Within MACE-MPA-0 (machine-learned potential), CsCl-type MnRh is found to have a ΔEf of -0.23 eV/atom.

Y2ZrC2N in C2/m was studied in DFT-HSE06, where its ΔEf equals -0.82 eV/atom.

Cd₅Se₄Te₂Zn in P3m1, trigonal was studied in DFT-PBEsol, where its ΔEf equals -0.48 eV/atom.

Within PBEsol+D3(BJ), CdMg₄O₆Zn in P2/m, monoclinic is found to have a ΔEf of -2.50 eV/atom.

Within DFT-PBEsol, LaPdPt₄ in F-43m, cubic is found to have a ΔEf of -0.65 eV/atom.

Within vdW-DF-cx, CdFe₂PSi in I4mm, tetragonal (remark: doubtful: it includes the strain energy of another functional's geometry) is found to have a ΔEf of -0.28 eV/atom.

Within DFT-PBEsol, In₆PSb₅ in Pmm2, orthorhombic is found to have a ΔEf of -0.08 eV/atom.

Within r²SCAN+SOC, GaAl5P3As3 in P3m1 is found to have a ΔEf of -0.64 eV/atom.

C₃NbTi₅ in P31m, trigonal was studied in RPA@r²SCAN, where its ΔEf equals -0.63 eV/atom.

Ag₃Co in I4/mmm, tetragonal was studied in DFT-PBEsol (remark: not the ground state), where its ΔEf equals 0.37 eV/atom.

HfZrAu2 in Pmmm was studied in PET-OMAD-S (machine-learned potential), where its ΔEf equals -0.53 eV/atom.

Within DFT-r2SCAN, Pb4Sn2S2TeSe3 in C2 is found to have a ΔEf of -0.54 eV/atom.

Within rSCAN, Al₆IrSi₂ in P-62m, hexagonal (remark: doubtful: it includes the strain energy of another functional's geometry) is found to have a ΔEf of -0.29 eV/atom.

GaNiRuSc in F-43m, cubic was studied in DFT-HSE06, where its ΔEf equals -0.68 eV/atom.

Within DFT (LDA), CsZnBiF6 in P312 is found to have a ΔEf of -2.53 eV/atom.

MgP₄Si₂Zn in Cm, monoclinic was studied in DFT-PBEsol, where its ΔEf equals -0.30 eV/atom.

MgPb₅ in P-62m, hexagonal was studied in SevenNet-0 (machine-learned potential), where its ΔEf equals 0.00 eV/atom.

CuAlCl4 in I-4 was studied in SOGGA, where its ΔEf equals -1.15 eV/atom.

GeMnSnTe₄ in Cm, monoclinic was studied in r²SCAN+rVV10 (remark: doubtful: it includes the strain energy of another functional's geometry), where its ΔEf equals -0.22 eV/atom.

Ba₃Br₂Cl₄ in Amm2, orthorhombic was studied in MACE-MPA-0+D3(BJ) (machine-learned potential), where its ΔEf equals -2.70 eV/atom.

Al₂BInP₄ in Amm2, orthorhombic was studied in DFT-r2SCAN, where its ΔEf equals -0.32 eV/atom.

ORb₆Te₂ in Fm-3m, cubic was studied in DFT-r2SCAN, where its ΔEf equals -1.19 eV/atom.

Within DFT (LDA), Ag2GaInO4 in P-3m1 (remark: doubtful: it includes the strain energy of another functional's geometry) is found to have a ΔEf of -1.35 eV/atom.

Within DFT-HSE06, CaCuLa₂ in R-3m, rhombohedral is found to have a ΔEf of 0.07 eV/atom.

As₂HgK₂Na₂ in R-3m, rhombohedral was studied in PBEsol+SOC, where its ΔEf equals -0.39 eV/atom.

AuPd₂Sn in P4/mmm, tetragonal was studied in PET-OMat-S (machine-learned potential), where its ΔEf equals -0.37 eV/atom.

AgGaHg₂Se₄ in I-42m, tetragonal was studied in DFT-r2SCAN, where its ΔEf equals -0.39 eV/atom.

Within OFR2, Sn2In2Te5 in Cm (remark: doubtful: it includes the strain energy of another functional's geometry) is found to have a ΔEf of -0.27 eV/atom.

CaSn₂Y in P4/mmm, tetragonal was studied in MACE-MPA-0 (machine-learned potential), where its ΔEf equals -0.63 eV/atom.

Within DFT-r2SCAN, Al₂Ca₂Ga₂S₅Se₃ in P1, triclinic is found to have a ΔEf of -1.37 eV/atom.

Li₂S₂ScSe₂Y in P2/m, monoclinic was studied in BLYP, where its ΔEf equals -1.82 eV/atom.

Within vdW-DF2, Ni₂Si₂Ta in I4/mmm, tetragonal is found to have a ΔEf of -0.23 eV/atom.